Compound  Space group  System  Method  Remark  Result  experiment
CsAmCl3  P4/mbm  -  r²SCAN+rVV10  -  volume per atom 34.0 Å³/atom  -
vanadium(V) oxide (V2O5)  No. 62  -  r²SCAN+rVV10  -  ρ_calc 4.25 g/cm³; E_coh per atom 5.92 eV per atom  V2O5 (Pmmn): cohesive energy = 5.56 eV per atom; V2O5 (rhombic, Pmmn): density = 3.357 g/cm³ (291 K)
intermetallic Co2NiBe3  No. 63  -  r²SCAN  -  formation enthalpy -0.30 eV per atom  -
thallium radium niobium oxide TlRa2NbO6  No. 225  temperature: 300, carriers: electrons, doping: 19  AMSET in r²SCAN with spin-orbit coupling  -  n-type carrier mobility at room temperature computed with AMSET 104 cm²/Vs; S (AMSET, ne = 10¹⁹ cm⁻³, T = 300 K) -193 uV/K  -
rubidium tribromide (RbBr3)  No. 166  -  r²SCAN, of the electrons alone, at long wavelengths  -  refractive index 1.885; double refraction 0.727  -
intermetallic CaThGa4  No. 191  -  PBEsol  -  volume per atom 21.9 Å³/atom  -
zirconium nickel nitride Zr2NiN  No. 63  -  r²SCAN  -  degree of current spin polarization (negative when minority-spin dominated) 0.0 %; smallest unscreened plasma frequency for any polarisation direction 3.23 eV; maximum plasma frequency over all directions 4.35 eV; ρλ 12.9 10⁻¹⁶ Ω m²; ρ0λ along the optimal transport axis 11.2 10⁻¹⁶ Ω m²; worst-axis ρλ product 16.5 10⁻¹⁶ Ω m²  -
lithium strontium antimonide LiSrSb  No. 62  -  r²SCAN  -  electron effective mass for density of states calculations 0.62 m_0; electron effective mass in the lightest direction 0.20 m_0; m*e along the heaviest axis 1.27 m_0; vertical energy gap from the conduction band edge to the next band up 0.57 eV; hole density-of-states effective mass 0.42 m_0; mh* along the lightest direction 0.18 m_0  -
InGaS2  R3m  -  r²SCAN+rVV10  -  largest principal effective mass of holes 2.49 m_0; energy separation to the next band at the valence band maximum 1.05 eV; closest approach in energy of the next band to the lowest conduction band in the vicinity of the CBM 1.82 eV; minimum splitting between the top two valence bands near the VBM 0.95 eV; electron effective mass averaged in the layer plane 0.20 m_0  -
molybdenum iron phosphide MoFeP  No. 62  -  r²SCAN  the magnetic order is undecided  magnetization M 0.00 μB/atom  -
titanium zinc nitride Ti3ZnN  No. 63  -  r²SCAN  -  resistivity ρ at 300 K 44.1 uOhm cm  -
dimolybdenum carbide (Mo2C)  No. 162  -  PBEsol  -  e-ph-limited resistivity at room temperature, minimised over current direction 40.01 uOhm cm; resistivity anisotropy ρ_max/ρ_min 1.07; resistivity due to phonon scattering at 77 K, calculated with Ziman's formula 5.24 uOhm cm; temperature coefficient of resistivity (TCR) due to electron-phonon scattering at room temperature 0.40 % per K; electron mean free time in the Drude model at room temperature 5.6 fs; ħω_p (PBEsol) 4.64 eV  -
Cu3S2  P-421m  wavelength: 633, thickness: 200  r²SCAN  -  minimum ħω_p over polarizations 1.89 eV; intermediate-to-maximum principal plasma frequency ratio 0.97; reflectance R at λ = 633 nm 16 %; negative of the ratio of the real to the imaginary part of the permittivity at 633 nm 0.00; L* colour parameter 47; red–green coordinate a* 4  -
samarium niobium oxide Sm3NbO7  No. 40  -  HSE06  4f levels left out  calculated direct band gap 4.67 eV  -
sodium copper sulfide NaCuS  No. 194  gap: HSE06, wavelength: 589, thickness: 500  HSE06 (with r²SCAN's spin-orbit coupling added)  -  bandgap calculated with spin–orbit coupling (SOC) 1.47 eV; calculated direct–fundamental bandgap difference ΔEg with spin-orbit coupling (SOC) 0.00 eV  -
potassium magnesium chloride K3Mg2Cl7  No. 139  -  HSE06  -  calculated band gap 6.22 eV  -